First-principles data

r2SCAN run on orthorhombic Co1 Cr3 V4 (Pmmm, #47) finished: interband contribution to ε2 at 3 eV = 29, interband contribution to ε2 at 5 eV = 9.8
r2SCAN+rVV10 run on orthorhombic Ag2 Ga1 Sn1 Te4 (Fmm2, #42) finished: interband contribution to ε2 at 0.5 eV = 0.99, interband contribution to ε2 at 0.75 eV = 2.1, interband contribution to ε2 at 1 eV = 5.3, interband contribution to ε2 at 1.25 eV = 5.9, interband contribution to ε2 at 1.5 eV = 4.9, interband contribution to ε2 at 2 eV = 3.6
r2SCAN run on tetragonal Al1 Ni1 Sc2 (P4/mmm, #123) finished: interband contribution to ε2 at 0.5 eV = 49, interband contribution to ε2 at 0.75 eV = 41, interband contribution to ε2 at 1 eV = 32, interband contribution to ε2 at 1.25 eV = 19, interband contribution to ε2 at 1.5 eV = 15, interband contribution to ε2 at 2 eV = 17
r2SCAN+rVV10 run on monoclinic Sb3 Se2 Te2 (C2/m, #12) finished: interband contribution to ε2 at 3 eV = 19, interband contribution to ε2 at 5 eV = 3.0
r2SCAN run on orthorhombic H6 Ni2 Sc1 Ti1 (Amm2, #38) finished: interband contribution to ε2 at 3 eV = 8.8, interband contribution to ε2 at 5 eV = 7.6
r2SCAN run on Ti6GaAs2 (P-62m) finished: interband contribution to ε2 at 3 eV = 17, interband contribution to ε2 at 5 eV = 8.5
r2SCAN run on rhombohedral As3 Se5 Y8 (R3̄m, #166) finished: interband contribution to ε2 at 3 eV = 3.9, interband contribution to ε2 at 5 eV = 8.0
r2SCAN run on monoclinic Ag2 Bi2 Pd5 (C2/m, #12) finished: interband contribution to ε2 at 3 eV = 11, interband contribution to ε2 at 5 eV = 6.3
r2SCAN run on orthorhombic Al2 Au3 La1 (Cmmm, #65) finished: interband contribution to ε2 at 0.5 eV = 35, interband contribution to ε2 at 0.75 eV = 28, interband contribution to ε2 at 1 eV = 19, interband contribution to ε2 at 1.25 eV = 22, interband contribution to ε2 at 1.5 eV = 20, interband contribution to ε2 at 2 eV = 17
r2SCAN run on InTaS2 (P63/mmc) finished: interband contribution to ε2 at 3 eV = 7.0, interband contribution to ε2 at 5 eV = 8.4
r2SCAN run on tetragonal Mg1 Pd1 Pt1 Zn1 (I4̄m2, #119) finished: interband contribution to ε2 at 0.5 eV = 18, interband contribution to ε2 at 0.75 eV = 33, interband contribution to ε2 at 1 eV = 27, interband contribution to ε2 at 1.25 eV = 20, interband contribution to ε2 at 1.5 eV = 16, interband contribution to ε2 at 2 eV = 13
r2SCAN run on monoclinic Ge3 S1 Se2 Y6 (C2/m, #12) finished: interband contribution to ε2 at 3 eV = 8.1, interband contribution to ε2 at 5 eV = 7.5
r2SCAN run on SrAu2In (R-3m) finished: interband contribution to ε2 at 3 eV = 6.7, interband contribution to ε2 at 5 eV = 4.1
r2SCAN run on trigonal As1 Pt1 (P3̄m1, #164) finished: interband contribution to ε2 at 0.5 eV = 37, interband contribution to ε2 at 0.75 eV = 29, interband contribution to ε2 at 1 eV = 24, interband contribution to ε2 at 1.25 eV = 20, interband contribution to ε2 at 1.5 eV = 16, interband contribution to ε2 at 2 eV = 18
r2SCAN+rVV10 run on La4SnSb2 (I-42d) finished: interband contribution to ε2 at 0.5 eV = 27, interband contribution to ε2 at 0.75 eV = 8.8, interband contribution to ε2 at 1 eV = 18, interband contribution to ε2 at 1.25 eV = 20, interband contribution to ε2 at 1.5 eV = 15, interband contribution to ε2 at 2 eV = 8.6
r2SCAN+rVV10 run on Sr3Ag4Sb4 (Immm) finished: interband contribution to ε2 at 3 eV = 19, interband contribution to ε2 at 5 eV = 5.4
r2SCAN run on Y3Mg2C (Cmmm) finished: interband contribution to ε2 at 0.5 eV = 44, interband contribution to ε2 at 0.75 eV = 30, interband contribution to ε2 at 1 eV = 27, interband contribution to ε2 at 1.25 eV = 25, interband contribution to ε2 at 1.5 eV = 22, interband contribution to ε2 at 2 eV = 14
r2SCAN run on monoclinic Au6 Mg1 Sc1 (C2/m, #12) finished: interband contribution to ε2 at 0.5 eV = 74, interband contribution to ε2 at 0.75 eV = 43, interband contribution to ε2 at 1 eV = 34, interband contribution to ε2 at 1.25 eV = 26, interband contribution to ε2 at 1.5 eV = 27, interband contribution to ε2 at 2 eV = 19
r2SCAN run on tetragonal Ba1 Ga2 Mg9 (I4₁/amd, #141) finished: interband contribution to ε2 at 3 eV = 7.7, interband contribution to ε2 at 5 eV = 1.8
r2SCAN run on monoclinic C1 Co1 Si2 W1 Y2 (Cm, #8) finished: interband contribution to ε2 at 0.5 eV = 46, interband contribution to ε2 at 0.75 eV = 25, interband contribution to ε2 at 1 eV = 27, interband contribution to ε2 at 1.25 eV = 24, interband contribution to ε2 at 1.5 eV = 18, interband contribution to ε2 at 2 eV = 18
r2SCAN run on hexagonal Mg2 Pd3 Sc3 (P6₃/mcm, #193) finished: interband contribution to ε2 at 3 eV = 8.5, interband contribution to ε2 at 5 eV = 6.8
r2SCAN run on cubic ordered Sr₀.₅Ca₀.₅In₀.₅Ga₀.₅ (F4̄3m, #216) finished: interband contribution to ε2 at 3 eV = 6.8, interband contribution to ε2 at 5 eV = 4.7
r2SCAN run on monoclinic La2 Rh2 Sr1 (C2/m, #12) finished: interband contribution to ε2 at 3 eV = 13, interband contribution to ε2 at 5 eV = 5.6
r2SCAN run on orthorhombic P1 Sc1 Ti2 (Cmcm, #63) finished: interband contribution to ε2 at 0.5 eV = 37, interband contribution to ε2 at 0.75 eV = 38, interband contribution to ε2 at 1 eV = 36, interband contribution to ε2 at 1.25 eV = 31, interband contribution to ε2 at 1.5 eV = 24, interband contribution to ε2 at 2 eV = 16